Calculated properties

CaMg5Sb4 (space group P-3m1), temperature: 1000, phases: crystal; r²SCAN; AIMD crystal volume at 1000 K: 29.20 Å3/atom